Calculated properties

[PBE0-D3(BJ)] gas-phase reaction Hf(NMe2)3(OtBu) → Hf(NMe2)3 + OtBu: d(Hf-O) to the leaving ligand in the reactant = 1.927 Å, total Mayer-Wiberg bond order to the leaving ligand = 0.97, relaxed stretching force constant of the bond being broken = 366 N/m, sum of Bader atomic charges over the leaving ligand in the reactant = -0.67 e, bond snapping energy (electronic, unrelaxed fragments) = 527 kJ/mol
[rev-vdW-DF2] BHN(CH₃)₂/Mo(110): minimum adsorbate–surface B–Mo distance = 2.15 Å, minimum adsorbate–surface H–Mo distance = 1.94 Å, minimum adsorbate–surface N–Mo distance = 2.36 Å, B–H bond distance in the adsorbate = 1.30 Å, B–N bond distance in the adsorbate = 1.47 Å, N–C bond distance in the adsorbate = 1.48 Å
[DFT (r2SCAN)] a-InGaZnO₄ model prepared by cooling at 3 K/ps, H atom (of a hydroxyl; nearest O at 0.980 and 1.93 Å; its O has In at 2.11 Å (which has 6 O), In at 2.14 Å (6 O)) at interstitial H (charge +1; as a hydroxyl; nearest metals In at 2.6 Å, Zn at 2.6 Å, In at 2.6 Å, Ga at 2.7 Å and Zn at 2.9 Å) (remark: such values missed their lab check, which had only other elements; a learned potential made the glass; includes a lasting rearrangement of the glass): ²H quadrupole coupling constant C_Q = 0.247 MHz, ηQ = 0.10
[B2GP-PLYP-D3(BJ)//ωB97X-D3(BJ)] CHBrI⁺ formation from gas-phase CHBrI₂ (e⁻ + CHBrI₂ → CHBrI⁺ + I + 2e⁻) (remark: this method's mean absolute error is over its lab check's limit): thermochemical onset at 0 K = 9.77 eV